DFT results

Crystal & Symmetry & Method & Remark & Pugh ratio (K/G) & Longitudinal sound velocity [km s⁻¹] & Transverse sound velocity [km s⁻¹] & Debye velocity [km s⁻¹] & T$_{D}$ [K] & κ$_{ph}$,min [W m⁻¹ K⁻¹] \\
\hline
tetragonal AuRh$_{2}$Y$_{3}$ & No. 123 & r2SCAN & metallic, and in good metals electrons carry most of the heat & 3.26 & 4.14 & 1.93 & 2.17 & 235 & 0.58 \\